DFT results

Y on Hf's site near the interface of monoclinic HfO2(001) on amorphous SiO2, 0.9 Å from interface 2 on the m-HfO2 side, 7-fold O-coordinated site | HSE06 (remark: one site in one model; a metastable level; involves a charge at which the stack's own anions bond to each other; this method missed its lab check) | ε(+1/0) − E_VBM (monoclinic HfO2): 1.54 eV | E_CBM(monoclinic HfO2) − ε(+1/0): 4.14 eV | trap energy ET − EV for the +1/0 transition, with respect to the a-SiO2 valence band: 2.15 eV | conduction band minimum of amorphous SiO2 minus the (+1/0) charge transition level: 5.32 eV